DFT-PBEsol gives HfSn3O8 in C2/m (+0.8% biaxial strain in the (001) plane) a mean electron mass of 0.27 electron masses.

DFT-r2SCAN gives HfAl2SrO6 in I-42m, No. 121 a mean electron mass of 1.13 electron masses.

optB88-vdW gives Al5GaSb6 in Cm, No. 8 a mean electron mass of 0.10 electron masses.

PBE+D4 gives Cd6S3Se2Te in Cm, No. 8 (-1.5% uniaxial strain along [001], other dimensions held) a mean electron mass of 0.09 electron masses.